Computed values

FePt5Zn4 in P4/mmm / DFT-LDA / net magnetic moment 0.3 μB per atom